Calculated properties

binary-encounter-Bethe (BEB) theory on G0W0 levels//ωB97X-D3(BJ) predicts that gaseous GeF4(py) (name: tetrafluoro(pyridine)germanium) (remark: not checked against measurements) has a total EI cross section (100 eV) of 19.1 Å², a total EI cross section (200 eV) of 16.4 Å², a total EI cross section (500 eV) of 10.3 Å² and a total EI cross section (1000 eV) of 6.38 Å². binary-encounter-Bethe (BEB) theory on G0W0 levels//ωB97X-D3(BJ) gives gaseous Nb(O)Me3 (name: trimethyloxoniobium) (remark: not checked against measurements) a total EI cross section (100 eV) of 16.1 Å², a total EI cross section (200 eV) of 12.8 Å², a total EI cross section (500 eV) of 7.55 Å² and a total EI cross section (1000 eV) of 4.58 Å². binary-encounter-Bethe (BEB) theory on G0W0 levels//ωB97X-D3(BJ) gives gaseous CrCl4 (name: chromium tetrachloride) (remark: not checked against measurements) a total EI cross section (100 eV) of 15.9 Å², a total EI cross section (200 eV) of 12.7 Å², a total EI cross section (500 eV) of 7.47 Å² and a total EI cross section (1000 eV) of 4.53 Å². binary-encounter-Bethe (BEB) theory on G0W0 levels//ωB97X-D3(BJ) predicts that gaseous TiCl4(thf) (name: tetrachloro(tetrahydrofuran)titanium) (remark: not checked against measurements) has a total EI cross section (100 eV) of 28.7 Å², a total EI cross section (200 eV) of 22.7 Å², a total EI cross section (500 eV) of 13.2 Å² and a total EI cross section (1000 eV) of 8.00 Å². binary-encounter-Bethe (BEB) theory on G0W0 levels//ωB97X-D3(BJ) gives gaseous BrO2 (name: bromine dioxide) (remark: not checked against measurements) a total EI cross section (100 eV) of 6.67 Å², a total EI cross section (200 eV) of 5.60 Å², a total EI cross section (500 eV) of 3.43 Å² and a total EI cross section (1000 eV) of 2.11 Å². binary-encounter-Bethe (BEB) theory on G0W0 levels//ωB97X-D3(BJ) predicts that gaseous BH2(NH2) (name: aminoborane) (remark: not checked against measurements) has a total EI cross section (100 eV) of 5.21 Å², a total EI cross section (200 eV) of 4.12 Å², a total EI cross section (500 eV) of 2.41 Å² and a total EI cross section (1000 eV) of 1.46 Å². binary-encounter-Bethe (BEB) theory on G0W0 levels//ωB97X-D3(BJ) gives gaseous GeMe3(OSiH3) (name: trimethyl(siloxy)germane) (remark: not checked against measurements) a total EI cross section (100 eV) of 18.1 Å², a total EI cross section (200 eV) of 14.1 Å², a total EI cross section (500 eV) of 8.15 Å² and a total EI cross section (1000 eV) of 4.90 Å². binary-encounter-Bethe (BEB) theory on G0W0 levels//ωB97X-D3(BJ) gives gaseous HfCl4(OMe2) (name: tetrachloro(dimethyl ether)hafnium) (remark: not checked against measurements) a total EI cross section (100 eV) of 24.4 Å², a total EI cross section (200 eV) of 19.2 Å², a total EI cross section (500 eV) of 11.1 Å² and a total EI cross section (1000 eV) of 6.71 Å². binary-encounter-Bethe (BEB) theory on G0W0 levels//ωB97X-D3(BJ) predicts that gaseous BMe2(OCH2CF3) (name: dimethyl(2,2,2-trifluoroethoxy)borane) (remark: not checked against measurements) has a total EI cross section (100 eV) of 16.6 Å², a total EI cross section (200 eV) of 14.1 Å², a total EI cross section (500 eV) of 8.79 Å² and a total EI cross section (1000 eV) of 5.46 Å². binary-encounter-Bethe (BEB) theory on G0W0 levels//ωB97X-D3(BJ) gives gaseous Sn(OMe)4 (name: tetramethoxotin) (remark: not checked against measurements) a total EI cross section (100 eV) of 22.3 Å², a total EI cross section (200 eV) of 18.3 Å², a total EI cross section (500 eV) of 11.0 Å² and a total EI cross section (1000 eV) of 6.70 Å².